compound & system & theory & remark & Ru 3d5/2 core-level binding energy relative to EF (calibrated against one experimental peak) [eV] & Ru 3d5/2 binding energy shift relative to the substrate peak [eV] \\
\hline
clean Ru(0001) & surface Ru atom (bonded to 9 Ru, and to Hf of the adsorbate; level with the adsorbate-free surface's top heavy atom) beside the adsorbed product of the step HfCl4 → HfCl3* + Cl*, surface coverage 0.99 nm⁻² & PBEsol ΔSCF on r²SCAN+rVV10 geometries & its lab check passed, but had no case like this; the product may have lower forms & 279.58 & -0.41 \\